First-principles data

- (101) face of α-cristobalite SiO<sub>2</sub> carrying 4.9 NH<sub>2</sub> per nm², etch step (*O)2Si(OH)2 + H2O(g) → (*O)Si(OH)3 + *OH (H2O breaking the Si-O back bond; once the site has reacted with 1 H2O), 1.63 nm² cell: RPBE//r2SCAN+rVV10 (remark: r2SCAN+rVV10 missed its lab check on barriers; the surface is metastable, as it has a lower form) activation energy from the adsorbed state 1.43 eV, E(TS) − E(separated reactants) 1.37 eV, activation energy of the reverse reaction 0.84 eV
- otherwise H-terminated Ge(001)-(2×1), reaction Sb(CH3)3(g) → Sb(CH3)2* + CH3* (dissociative adsorption) at the two atoms of one dimer (bare Ge and bare Ge), 2.56 nm² cell: HSE06-D3(BJ)//r2SCAN+rVV10 (remark: r2SCAN+rVV10 missed its lab check on barriers; one fragment hasn't reached its own site) activation energy from the adsorbed state 1.72 eV, apparent activation energy (TS relative to the separated reactants) 0.02 eV
- clean Si(111)-2×2 with adatoms, reaction Si3H8(g) → Si3H7* + H* (dissociative adsorption; Si3H7 goes to the Si rest atom and H to the Si adatom) at an adatom and the nearest rest atom (bare Si and bare Si), 1.54 nm² cell: RPBE//r2SCAN+rVV10 (remark: r2SCAN+rVV10 missed its lab check on barriers; a lower path may exist) activation energy from the adsorbed state 0.77 eV, apparent activation energy (TS relative to the separated reactants) 1.02 eV, reverse reaction barrier 2.20 eV, energetic span δE, max(E<sub>j</sub> − E<sub>i</sub>) with state j after state i 1.02 eV
- β-Si<sub>3</sub>N<sub>4</sub>(0001) with mixed NH<sub>2</sub> (6.0 per nm²) and NH (6.0 per nm²) termination, reaction N-AlCl2* + NH3 → N-AlCl(NH2)* + HCl (co-reactant's ligand exchange; following N-H* + AlCl3 → N-AlCl2* + HCl; the grafted Al is bonded to one N and two NH2 of the surface), 1.50 nm² cell: RPBE//r2SCAN+rVV10 (remark: r2SCAN+rVV10 missed its lab check on barriers) highest minimum-to-saddle barrier 0.99 eV